DFT results

Q: What does HSE06 give for a neutral In vacancy (site 3 of 3) in Y3In3Ga2N8 (Pm) (32-atom cell)?
A: The calculated widest gap near the Fermi level is 1.069 eV, the calculated gap between filled and empty levels is 1.069 eV, the net spin moment of the cell is 3 μB and the largest spin moment on one atom is 0.600 μB.